DFT results

1. O-deficient site (V_O) with added N close to the a-HfO₂/a-In₂O₃ interface, 5.4 Å into the amorphous HfO2 from interface 1: TASK (remark: one site in one model; shallow levels aren't counted; the defect moves or rebonds away from this site; includes a wider rearrangement of the stack) stable charge state q at EF = EV (amorphous In₂O₃) 4 e, stable defect charge for the Fermi level at the bottom of the conduction band of amorphous In₂O₃ -1 e